* Cr2TiW2N5 (space group P-6m2), P-6m2 order with 0% unlike pairs: r²SCAN (remark: doubtful: it includes the strain energy of another functional's geometry) energy difference ΔE with respect to the P3m1 arrangement having 10% dissimilar-atom pairs 38.85 meV atom⁻¹